Computed values

Task: estimate the PET-OMAD-S (machine-learned potential) result for CdZn6Se7 (R3m).
Answer: bulk modulus K 60 GPa

Q: What does PBEsol give for tetragonal Cu2BeGeS4 (I-42m) (on the lattice of BeCu2SiS4)?
A: The mean NN distance is 2.149 Å and the ⟨d⟩ from the Ge site to its 4 NNs is 2.246 Å.

Task: estimate the PET-OMAD-S+D3(BJ) (machine-learned potential) result for 2H-tungsten diselenide (P63/mmc) (-1.5% uniaxial strain along [11-20]).
Answer: E_strained − E_unstrained 2.757 meV per atom and σ (uniaxial, tension positive) -3.133 GPa

Q: What does PET-OMat-S (machine-learned potential) give for Cs2AuCdI (P4/nmm) (at 8 GPa)?
A: The minimum optical phonon frequency ω_min at the Γ point (imaginary modes negative) is 18.29 cm^-1.

Task: estimate the PBEsol result for alpha-Ti (P63/mmc) (+4.5% shear strain between [11-20] and [1-100]).
Answer: D(E) averaged from about 0.2 eV below to about 0.2 eV above EF 1.183 states/eV per atom, Fermi-surface average of vF 2.653 10⁵ m/s, E_strained − E_unstrained 5.894 meV per atom and shearing stress (τ) 2.018 GPa

Q: What does PBEsol give for orthorhombic tridymite (silicon dioxide) (C2221) (+0.8% uniaxial strain along [100])?
A: The theoretical band gap is 5.58 eV.
Measurements on unstrained SiO2 (quartz, P3121) find a band gap of 9.0 eV (approximate).

Q: What does HSE06 give for trigonal lithium indium telluride (LiInTe2) (P-3m1) (+1.5% uniaxial strain along [11-20])?
A: The lattice parameter along the a axis is 4.227 Å, the lattice constant c is 6.924 Å, the mass density is 5.783 g/cm^3, the mean NN distance is 2.970 Å, the shortest Li–X distance (X in the first shell) is 3.011 Å and the distance from lithium to the furthest atom in its first coordination sphere is 3.024 Å.
In the lab, unstrained LiInTe2 (tetragonal, I-42d) shows a density of 4.87 g/cm³.

Q: What does WC give for monoclinic Cs2Te5 (C2/m)?
A: The hole effective mass (harmonic mean over directions) is 0.418 mₑ.